Calculated properties

Q: What does r2SCAN+rVV10 shifted to the HSE06 gap give for C₆H₆AgN₃O₅ (space group #2)?
A: The refractive index at 589 nm (at 25° from a) is 1.57, the refractive index at 589 nm (at 24° from c) is 2.00 and the refractive index at 589 nm (at 26° from b) is 2.04.